Formula  Space group  System  Functional  Remark  Result
silicon dioxide (SiO<sub>2</sub>)  #14  -0.75% biaxial strain parallel to (100)  PET-OMAD-S (machine-learned potential)  -  strain energy E<sub>s</sub> 0.209 meV atom⁻¹; mean in-plane stress (negative in compression) -0.202 GPa
KClF<sub>6</sub>  #166  +0.8% biaxial strain parallel to (11-20)  PET-MAD-S 1.6 (machine-learned potential)  -  strain energy E<sub>s</sub> 0.242 meV atom⁻¹; mean in-plane stress (negative in compression) 0.326 GPa
IrFeV<sub>4</sub>Ta<sub>2</sub>  #6  +1% [010] uniaxial strain, lateral dimensions fixed  PET-OMat-S (machine-learned potential)  -  strain energy E<sub>s</sub> 1.694 meV atom⁻¹; uniaxial normal stress (compression negative) 3.717 GPa
A15 IrV<sub>3</sub>  #223  +1.5% shear deformation between [110] and [001]  r²SCAN  -  strain energy E<sub>s</sub> 1.080 meV atom⁻¹; shearing stress (τ) 1.692 GPa
In<sub>3</sub>Pd<sub>2</sub>  #164  (10-10)-plane biaxial strain: -3%, cell clamped out of plane  r²SCAN  doubtful  strain energy E<sub>s</sub> 31.46 meV atom⁻¹
Cd6S2Se3Te  Cm  -1.6% biaxial strain in the (001) plane  LDA  -  strain energy E<sub>s</sub> 2.864 meV atom⁻¹; mean in-plane stress (negative in compression) -1.051 GPa
Hg<sub>2</sub>Cd<sub>2</sub>STe<sub>3</sub>  #156  +1% biaxial strain parallel to (0001)  SevenNet-0 (machine-learned potential)  -  strain energy E<sub>s</sub> 1.091 meV atom⁻¹; mean in-plane stress (negative in compression) 0.512 GPa
Ti<sub>3</sub>HfO<sub>8</sub>  #8  +1% biaxial strain parallel to (100)  r²SCAN  -  strain energy E<sub>s</sub> 2.059 meV atom⁻¹; mean in-plane stress (negative in compression) 2.878 GPa
TiGeO<sub>4</sub>  #82  +1.5% biaxial strain parallel to (001)  r²SCAN  -  strain energy E<sub>s</sub> 0.526 meV atom⁻¹; mean in-plane stress (negative in compression) 0.239 GPa
CdI2-type hafnium(IV) selenide  -  under uniaxial strain of +3% in the [0001] direction  LDA  -  strain energy E<sub>s</sub> 1.986 meV atom⁻¹; uniaxial normal stress (compression negative) 1.139 GPa; directionally averaged hole effective mass (harmonic mean) 0.233 m_e
Sc3In2N5  Immm  +3% biaxial strain in the (100) plane, other dimensions held  PET-MAD-S 1.6 (machine-learned potential)  -  strain energy E<sub>s</sub> 29.72 meV atom⁻¹; mean in-plane stress (negative in compression) 12.71 GPa
2H-strontium nickelate  -  under uniaxial strain of +3% in the [1-100] direction  r²SCAN  -  strain energy E<sub>s</sub> 5.236 meV atom⁻¹; uniaxial normal stress (compression negative) 4.582 GPa
Ni2B  I4/mcm  -0.5% uniaxial strain along [001]  PET-OMAD-S (machine-learned potential)  -  strain energy E<sub>s</sub> 0.186 meV atom⁻¹; uniaxial normal stress (compression negative) -1.395 GPa
AlGa<sub>2</sub>As<sub>3</sub>  #119  (001)-plane biaxial strain: +2.4%, cell clamped out of plane  GGA-PBEsol  -  strain energy E<sub>s</sub> 11.95 meV atom⁻¹; mean in-plane stress (negative in compression) 3.444 GPa
LaTa2Ge2  I4/mmm  +1.5% biaxial strain in the (100) plane, other dimensions held  PET-OMAD-S (machine-learned potential)  -  strain energy E<sub>s</sub> 5.978 meV atom⁻¹; mean in-plane stress (negative in compression) 3.231 GPa
HgCd<sub>4</sub>Te<sub>2</sub>Se<sub>3</sub>  #8  +3% biaxial strain parallel to (100)  r²SCAN  -  strain energy E<sub>s</sub> 12.14 meV atom⁻¹; mean in-plane stress (negative in compression) 2.110 GPa
Al<sub>8</sub>Cu<sub>3</sub>Ru  #21  +2.4% biaxial strain parallel to (010)  MACE-MPA-0 (machine-learned potential)  -  strain energy E<sub>s</sub> 9.920 meV atom⁻¹; mean in-plane stress (negative in compression) 4.136 GPa
MgCaRb<sub>2</sub>Sb<sub>2</sub>  #115  +1% [001] uniaxial strain, lateral dimensions fixed  GGA-PBEsol  -  strain energy E<sub>s</sub> 0.315 meV atom⁻¹; uniaxial normal stress (compression negative) 0.304 GPa
VAg<sub>2</sub>PO<sub>6</sub>  #12  +2% biaxial strain parallel to (100)  r²SCAN  -  strain energy E<sub>s</sub> 5.685 meV atom⁻¹; mean in-plane stress (negative in compression) 3.977 GPa
Ga<sub>3</sub>InSb<sub>2</sub>As<sub>2</sub>  #156  under uniaxial strain of +3.6% in the [1-100] direction  GGA-PBEsol  -  strain energy E<sub>s</sub> 7.772 meV atom⁻¹; uniaxial normal stress (compression negative) 2.446 GPa
Hf2FePtSb2  I-42d  +1.2% biaxial strain in the (001) plane  MACE-MPA-0 (machine-learned potential)  -  strain energy E<sub>s</sub> 3.619 meV atom⁻¹; mean in-plane stress (negative in compression) 2.360 GPa
Hf<sub>2</sub>Ge  #140  +0.8% biaxial strain parallel to (110)  r²SCAN  -  strain energy E<sub>s</sub> 2.178 meV atom⁻¹; mean in-plane stress (negative in compression) 2.257 GPa
iron monoaluminide (FeAl)  #221  +1.5% shear deformation between [001] and [110]  MACE-MPA-0 (machine-learned potential)  -  strain energy E<sub>s</sub> 1.162 meV atom⁻¹; shearing stress (τ) 2.127 GPa
AgRhP<sub>2</sub>O<sub>8</sub>  #12  +3% biaxial strain parallel to (001)  MACE-MPA-0 (machine-learned potential)  -  strain energy E<sub>s</sub> 9.574 meV atom⁻¹; mean in-plane stress (negative in compression) 3.792 GPa
PoSe<sub>2</sub>  #166  +3% [1-100] uniaxial strain, lateral dimensions fixed  LDA  -  strain energy E<sub>s</sub> 5.718 meV atom⁻¹; uniaxial normal stress (compression negative) 2.205 GPa
Ga4Al3P3Sb4  R3m  +1.6% biaxial strain in the (0001) plane, other dimensions held  GGA-PBEsol  -  strain energy E<sub>s</sub> 5.517 meV atom⁻¹; mean in-plane stress (negative in compression) 2.220 GPa
RbKCdO2  I4mm  -1.5% biaxial strain in the (001) plane  MACE-MPA-0+D3(BJ) (machine-learned potential)  -  strain energy E<sub>s</sub> 1.534 meV atom⁻¹; mean in-plane stress (negative in compression) -0.719 GPa
YDS (Y<sub>2</sub>Si<sub>2</sub>O<sub>7</sub>)  #11  +1% biaxial strain parallel to (001)  PET-OMat-S+D3(BJ) (machine-learned potential)  -  strain energy E<sub>s</sub> 1.790 meV atom⁻¹; mean in-plane stress (negative in compression) 2.184 GPa
Bi<sub>4</sub>InSe<sub>7</sub>  #164  +2% biaxial strain parallel to (0001)  rVV10  -  strain energy E<sub>s</sub> 4.255 meV atom⁻¹; mean in-plane stress (negative in compression) 1.228 GPa
Cu<sub>7</sub>Au<sub>3</sub>  #12  +2.4% [100] uniaxial strain, lateral dimensions fixed  MACE-MPA-0 (machine-learned potential)  -  strain energy E<sub>s</sub> 4.504 meV atom⁻¹; uniaxial normal stress (compression negative) 4.137 GPa
TcCs<sub>2</sub>F<sub>6</sub>  #164  +1.5% shear deformation between [1-100] and [0001]  MACE-MPA-0 (machine-learned potential)  -  strain energy E<sub>s</sub> 0.090 meV atom⁻¹; shearing stress (τ) 0.093 GPa
In<sub>2</sub>Pt<sub>3</sub>  #194  under uniaxial strain of -2% in the [1-100] direction  PET-OMat-S (machine-learned potential)  -  strain energy E<sub>s</sub> 4.384 meV atom⁻¹; uniaxial normal stress (compression negative) -3.629 GPa